Simulation summary

formula  symmetry  method  result
Rb<sub>3</sub>SbTe<sub>3</sub>Se  #160  r2SCAN+rVV10  density ρ 4.36 g/cm^3; energy above the convex hull of competing phases 25 meV/atom; cohesive energy (E<sub>coh</sub>) 2.80 eV/atom
SrCrCoPdP3  Pnnm  r2SCAN  density ρ 5.36 g/cm^3; energy above the convex hull of competing phases 179 meV/atom; cohesive energy (E<sub>coh</sub>) 4.09 eV/atom; DOS(E<sub>F</sub>) 0.33 per eV per atom
Mg<sub>2</sub>AgF<sub>6</sub>  #12  r2SCAN  density ρ 4.11 g/cm^3; energy above the convex hull of competing phases 63 meV/atom; cohesive energy (E<sub>coh</sub>) 4.22 eV/atom
Mn4GaGe  P-6m2  r2SCAN  density ρ 6.94 g/cm^3; energy above the convex hull of competing phases 14 meV/atom; cohesive energy (E<sub>coh</sub>) 3.45 eV/atom; DOS(E<sub>F</sub>) 0.47 per eV per atom